{"formula": "AgZn2AlS4", "sg": "I-42m", "case": "holes", "xc": "HSE06+SOC", "thermoelectric power (TEP) at 300 K with doping of 1e+18 per cubic centimetre [μV K⁻¹]": 630, "thermoelectric power (TEP) at 300 K with doping of 1e+19 per cubic centimetre [μV K⁻¹]": 435, "thermoelectric power (TEP) at 300 K with doping of 1e+20 per cubic centimetre [μV K⁻¹]": 261, "thermoelectric power (TEP) at 300 K with doping of 1e+21 per cubic centimetre [μV K⁻¹]": 132}
{"formula": "Ba4ZrTi3O12", "sg": "I4mm, #107", "case": "conduction electrons", "xc": "HSE06+SOC", "thermoelectric power (TEP) at 300 K with doping of 1e+18 per cubic centimetre [μV K⁻¹]": -503, "thermoelectric power (TEP) at 300 K with doping of 1e+19 per cubic centimetre [μV K⁻¹]": -308, "thermoelectric power (TEP) at 300 K with doping of 1e+20 per cubic centimetre [μV K⁻¹]": -134, "thermoelectric power (TEP) at 300 K with doping of 1e+21 per cubic centimetre [μV K⁻¹]": -54}
{"formula": "CaInAlS4", "sg": "Cmcm, #63", "xc": "DFT (r2SCAN)", "ω_max [cm^-1]": 502, "ωLO,max at Γ [cm^-1]": 502, "average phonon frequency [cm^-1]": 224, "θD (from mean phonon frequency) [K]": 430, "largest gap in the phonon spectrum [cm^-1]": 9, "ZPE [meV atom⁻¹]": 41.7}
{"formula": "CdIn4As4Se", "sg": "R3m, #160", "xc": "HSE06+SOC", "ni at 300 K [per cm³]": 1.3e+15, "ni at 600 K [per cm³]": 1.3e+17, "ni at 900 K [per cm³]": 8.5e+17}
{"formula": "sanguite (KCuCl3)", "xc": "DFT (r2SCAN)", "average self-force constant of K [N/m]": 28, "average self-force constant of Cu [N/m]": 122, "average self-force constant of Cl [N/m]": 68}
{"formula": "Sr2La2O5", "sg": "Cmce", "xc": "DFT (r2SCAN)", "calculated energy band gap [eV]": 3.92}
{"formula": "Ag2CdZn3Ga2S8", "sg": "P1, #1", "xc": "DFT (r2SCAN)", "⟨ε_static⟩": 8.8, "average polar optical phonon (POP) energy [meV]": 38, "mean phonon energy [meV]": 25}
{"formula": "Ru4Si3", "sg": "Pnma, #62", "case": "at 600 K", "xc": "DFT (r2SCAN)", "remark": "metallic, and in good metals electrons carry most of the heat; the lattice part leaves out scattering by electrons, so may be too high", "a-axis lattice thermal conductivity of a single 100 nm grain [W/m·K]": 1.8, "single-grain lattice thermal conductivity κl (b axis, 100 nm grain) [W/m·K]": 2.0, "lattice thermal conductivity κL of an individual 100 nm crystallite along the c axis [W/m·K]": 1.6}
{"formula": "Bi2ZnF12", "sg": "P-1", "xc": "r2SCAN and r2SCAN+rVV10", "highest longitudinal-optic (LO) polar mode frequency [cm^-1]": 616}
{"formula": "Cs2B12H12", "sg": "Fm-3", "case": "holes", "xc": "HSE06+SOC", "remark": "The holes are so heavy that they may hop rather than move in bands, which the calculation assumes", "thermoelectric power (TEP) at 900 K with doping of 1e+18 per cubic centimetre [μV K⁻¹]": 996, "thermoelectric power (TEP) at 900 K with doping of 1e+19 per cubic centimetre [μV K⁻¹]": 797, "thermoelectric power (TEP) at 900 K with doping of 1e+20 per cubic centimetre [μV K⁻¹]": 599, "thermoelectric power (TEP) at 900 K with doping of 1e+21 per cubic centimetre [μV K⁻¹]": 402}
{"formula": "ZrCuSiAs-type LaZnAsO", "sg": "P4/nmm, #129", "case": "at 600 K", "xc": "DFT (r2SCAN)", "50% thermal conductivity accumulation frequency [cm^-1]": 62, "90% thermal conductivity accumulation frequency [cm^-1]": 340}
{"formula": "KBiO2", "sg": "C2/c", "case": "holes", "xc": "HSE06+SOC", "maximum power factor per unit relaxation time (PF/τ) at 300 K [×10¹⁰ W/(m K² s)]": 7.7, "maximum power factor per unit relaxation time (PF/τ) at 600 K [×10¹⁰ W/(m K² s)]": 22, "maximum power factor per unit relaxation time (PF/τ) at 900 K [×10¹⁰ W/(m K² s)]": 34}
{"formula": "Ra2PbO4", "sg": "I4/mmm", "case": "at 300 K", "xc": "DFT (r2SCAN)", "κph ∥ a [W/m·K]": 2.8, "b-direction phonon thermal conductivity kph [W/m·K]": 2.8, "κL along c [W/m·K]": 2.5}
{"formula": "InGeIrO6", "sg": "P-31c, #163", "xc": "DFT (r2SCAN)", "root-mean-square displacement of indium along the c axis at 298 K [Å]": 0.061, "r.m.s. amplitude of thermal vibration of In transverse to the c-axis at T = 298 K [Å]": 0.063, "root-mean-square displacement of germanium along the c axis at 298 K [Å]": 0.071, "r.m.s. amplitude of thermal vibration of Ge transverse to the c-axis at T = 298 K [Å]": 0.056, "root-mean-square displacement of iridium along the c axis at 298 K [Å]": 0.057, "r.m.s. amplitude of thermal vibration of Ir transverse to the c-axis at T = 298 K [Å]": 0.049}
{"formula": "Er2O2S", "sg": "P-3m1, #164", "case": "at 600 K", "xc": "DFT (r2SCAN)", "cubic-to-harmonic force ratio in percent at classical thermal displacements": 20, "percent of heat-carrying phonon scattering due to four-phonon processes": 8, "percent of lattice heat conduction due to interband phonon tunneling": 2}
{"formula": "ScPS4", "sg": "P-1, #2", "case": "at 600 K", "xc": "r2SCAN+rVV10", "a-axis lattice thermal conductivity of a single 100 nm grain [W/m·K]": 2.3, "single-grain lattice thermal conductivity κl (b axis, 100 nm grain) [W/m·K]": 1.5, "lattice thermal conductivity κL of an individual 100 nm crystallite along the c axis [W/m·K]": 0.49}